Fe0.63Y0.24B0.13 glass
functional: r²SCAN
remark: a learned potential made the glass
density (d): 6.093 g/cm3
mean coordination: 11.5
mean bond length ⟨d⟩: 2.755 Å
formation energy per atom: 0.0736 eV/atom